Computed values

Formula & Case & Method & Remark & Result \\
\hline
freestanding Hf$_{0.5}$Zr$_{0.5}$O$_{2}$ membrane with ($\bar{1}$11) faces and 6 cation layers, derived from the monoclinic P21/c polymorph & Hf and Zr in alternate planes, bare, doped with 2 Gd for Hf and 1 O vacancy per 44 Å² cell, dopants in the middle layers & LDA on r2SCAN+rVV10 geometries & not checked against measurements & solution energy E$_{sol}$ referenced to C-type Gd$_{2}$O$_{3}$ and monoclinic HfO$_{2}$ 0.639 eV per Gd; size of the change in the vacuum-level discontinuity caused by doping 0.45 eV \\
free-standing (100) slab of polar orthorhombic (Pca21) ZrO$_{2}$ with 6 cation layers & polar axis c, 1×2 cell, bare, doped with 2 Gd for Zr and 1 O vacancy per 51 Å² cell, dopants in the middle layers & LDA on r2SCAN+rVV10 geometries & not checked against measurements; the doped film is only metastable & solution energy E$_{sol}$ referenced to C-type Gd$_{2}$O$_{3}$ and monoclinic ZrO$_{2}$ 0.478 eV per Gd; size of the change in the vacuum-level discontinuity caused by doping 0.30 eV \\